First-principles data

compound & system & theory & remark & coverage-induced shift of the transition-state energy from its clean-surface value, both relative to the gas phase [eV] \\
\hline
reaction Ir(cod)(Cp)* → Ir(Cp)* + cod* on Ir(111) precovered with 7.4 O per nm² & 1.61 nm² cell, cod: 1,5-cyclooctadiene & RPBE//rev-vdW-DF2 & DFT didn't follow the whole path; the clean surface's value is doubtful & -1.16 \\
HCOOH(ads) → COOH(ads) + H(ads) on Ru(10-15) with 0.6 nm⁻² of preadsorbed para-cymene & 1.69 nm² cell, cymene: p-cymene & rev-vdW-DF2 & this method missed its lab check on clean surfaces' barriers; the search may have missed a lower arrangement of the layer; the clean surface was searched harder than the layer; the clean surface's value is doubtful; the clean surface's cell may differ in width & 0.14 \\